Simulation summary

interstitial F near the a-Al₂O₃/a-InGaZn₄O₇ interface, 5.3 Å from interface 1 in a-Al₂O₃, bonded to 2 Al for q = +1 and to 1 Al for q = -1 by r2SCAN meta-GGA (remark: one site in one model; a metastable level in HSE06; the glass itself may hold the carrier; includes a wider rearrangement of the stack; its depth differs with its charge; the same calculation in HSE06 missed its lab check) -> transition level above valence band of amorphous InGaZn4O7 (0/-1) 0.13 eV
N on O's site near the interface of amorphous HfO2 on amorphous InGaZn4O7, 0.8 Å into the amorphous InGaZn4O7 from interface 2, at a site bonded to 1 Hf + 1 In + 2 Zn by HISS (remark: one site in one model; a metastable level in HSE06; the same calculation in HSE06 missed its lab check) -> transition level above valence band of amorphous InGaZn4O7 (0/-1) 2.09 eV